First-principles data

Within PBE, the (010) surface of TiGeSi [Fdd2] (4.3 Å film) is found to have a near-Fermi-level density of states (DOS, window half-width ≈ 0.2 eV) of 0.754 states/eV per atom.

The (010) surface of Hf4ZrN5 [Immm] (4.5 Å film) was studied in optB88-vdW, where its near-Fermi-level density of states (DOS, window half-width ≈ 0.2 eV) equals 0.495 states/eV per atom.

eta-AuSn$_{4}$ [Ccce] was studied in optB88-vdW, where its near-Fermi-level density of states (DOS, window half-width ≈ 0.2 eV) equals 0.457 states/eV per atom.

Within PBEsol, MoPt$_{2}$(001) [Immm] (thickness t = 16.5 Å) is found to have a near-Fermi-level density of states (DOS, window half-width ≈ 0.2 eV) of 0.752 states/eV per atom.